First-principles data

Task: estimate the PBEsol result for the band of the bend of OH bonded to two Al (the 2nd highest in wavenumber of 3 such; 2 modes per cell) at the reacting site before the step O-H* + O-HfCl3* → (O)2HfCl2* + HCl (earlier: HfCl4 binds at O-H and loses Cl as HCl) on α-Al2O3(0001) (hydroxylated, bridging OH: 15.3 nm⁻²) (cell area 1.4 nm²) (remark: not checked against measurements; rough, from few k-points).
Answer: in-plane IR intensity per cell (x + y) 280 km/mol

Q: What does r2SCAN+rVV10 give for the band of the scissor of CH2 bonded to C and N (mixed with the antisymmetric deformation of CH3 bonded to N; 2 modes per cell) at the reacting site after the step N-H* + Hf(NEtMe)4 → N-Hf(NEtMe)3* + HNEtMe on β-Si3N4(0001) with NH2 and NH coverages of 6.0 and 6.0 nm⁻² (cell area 1.5 nm²) (remark: not checked against measurements; the product may have lower forms)?
A: The IR intensity per cell with the field normal to the surface is 0.7 km/mol.

Q: What does PBEsol give for the band of the bend of GeH bonded to three Si (2 modes per cell) at the reacting site before the step BH3(g) + H* → BH2* + H2(g) (at a surface Ge atom next to Si) on H-covered Si(001)-2×1 (2.4 nm² cell) (remark: not checked against measurements; rough, from few k-points)?
A: The in-plane IR intensity per cell (x + y) is 590 km/mol.

Q: What does rev-vdW-DF2 give for the band of the wag of NH2 bonded to Al (mixed with the torsion of NH2 bonded to Al; motion of the slab's own bonds; the 3rd highest in wavenumber of 3 such; 6 modes per cell) on AlN(0001) covered by 3/4 ML NH2 + 1/4 ML NH3 at Al atop sites (cell area 1.0 nm²) (remark: not checked against measurements; the slab has an unscreened polarization field)?
A: The IR intensity per cell with the field normal to the surface is 2.1 km/mol.